HCl* on Al-terminated Ni₂Al₃(101̄1)
functional: detailed balance with unit sticking on r2SCAN+rVV10//rev-vdW-DF2
remark: the same calculation in rev-vdW-DF2 missed its lab check on binding energies; some starts fell apart, so it may be short-lived
log10 k_des (s⁻¹) at 200 °C: 11.0
log10 k_des (s⁻¹) at 300 °C: 11.5
log10 k_des (s⁻¹) at 400 °C: 11.7